DFT results

Task: estimate the HSE06+D3(BJ)//r2SCAN+rVV10 result for a 4-atom In cluster on bare MgO(100) (unreacted with the surface) (remark: the same calculation in r2SCAN+rVV10 missed its lab check).
Answer: energy of the heaped or upright form less the flat-lying form 1.14 eV

Q: What does rev-vdW-DF2 give for a 4-atom Co cluster on Si(111), with one CH3 on each top Si atom (unreacted with the surface) (remark: the same calculation in r2SCAN+rVV10 missed its lab check; may include a change of the surface itself; an atom lies within the surface; rests on an intact structure that is metastable against reacting with the surface; the flat form isn't level)?
A: The energy of the heaped or upright form less the flat-lying form is 0.68 eV.

Task: estimate the PBEsol result for a 6-atom Rh cluster on bare AlN(10-10) (unreacted with the surface) (remark: the same calculation in r2SCAN+rVV10 missed its lab check; a larger cell may hold a lower, longer shape; the flat form isn't level).
Answer: energy of the heaped or upright form less the flat-lying form 0.26 eV

Q: What does r2SCAN+rVV10 give for Ti_2 cluster on 1L-MoS₂ (unreacted with the surface) (remark: this method missed its lab check; rests on an intact structure that is metastable against reacting with the surface)?
A: The energy of the heaped or upright form less the flat-lying form is 1.96 eV.

Q: What does r2SCAN+rVV10 give for graphene-supported Co_3 cluster (unreacted with the surface) (remark: this method missed its lab check)?
A: The energy of the heaped or upright form less the flat-lying form is -0.50 eV.

Q: What does RPBE give for Sb_6 cluster on the bare TiN(111) surface with Ti as the outermost layer (unreacted with the surface) (remark: the same calculation in r2SCAN+rVV10 missed its lab check; a larger cell may hold a lower, longer shape; the slab's magnetism may be an artefact)?
A: The energy of the heaped or upright form less the flat-lying form is 4.17 eV.

Q: What does rev-vdW-DF2 give for Cu_5 cluster on 1L-WSe₂ (unreacted with the surface) (remark: the same calculation in r2SCAN+rVV10 missed its lab check; the flat form isn't level)?
A: The energy of the heaped or upright form less the flat-lying form is -0.01 eV.

Task: estimate the RPBE result for Ta cluster with 6 atoms on Ti(0001) (unreacted with the surface) (remark: the same calculation in r2SCAN+rVV10 missed its lab check; the slab's magnetism may be an artefact).
Answer: energy of the heaped or upright form less the flat-lying form -0.43 eV